Simulation summary

We ran r2SCAN on a neutral V_B center in Ru2B3 in P63/mmc and found that its energy of a vacancy of the most electronegative element is 0.71 eV and its change of the net moment by a vacancy is 0.00 μB.
We ran r2SCAN on a neutral V_N center in Sc4HfN5 in Immm and found that its energy of a vacancy of the most electronegative element is 4.41 eV and its change of the net moment by a vacancy is 0.00 μB.
We ran r2SCAN on a neutral V_F center in beta-yttrium fluoride and found that its energy of a vacancy of the most electronegative element is 6.82 eV and its change of the net moment by a vacancy is 1 μB.
When a neutral V_Se center in SnIrSe in P21/c is calculated with r²SCAN+rVV10, the energy of a vacancy of the most electronegative element is 3.71 eV and the change of the net moment by a vacancy is 0.00 μB.